Calculated properties

W2B2Se5S in P3m1 by HSE => theoretical band gap 1.78 eV
Rb-K-Pt compound RbKPt in P4/nmm by r2SCAN+rVV10 => cell volume per atom 33.6 Å³/atom
Li-Mg-In compound LiMg3In2 in P4/mmm by r²SCAN => theoretical density 3.93 g/cm3, energy above the convex hull of competing phases 47 meV per atom, cohesive energy 2.07 eV atom⁻¹, N(E_F) 0.36 per eV per atom
3R-ZrCl2 in R3m by r2SCAN+rVV10 => electron effective mass m* 0.86 m0
AgGaGeSe4 in I-4 by r2SCAN+rVV10 => cell volume per atom 25.4 Å³/atom
TlHg5Cl11 (thallium mercury chloride) in C2/m by HSE => theoretical band gap 3.72 eV
ScBr2O4(ClO2) in C2 by HSE06, on the structure from LDA => ε_∞ (HSE06) 2.67
arsenic telluride (As2Te3) in P63mc by rev-vdW-DF2 => theoretical density 6.23 g/cm3; vs experiment: As2Te3 (monoclinic, C2/m): density = 6.25 g/cm³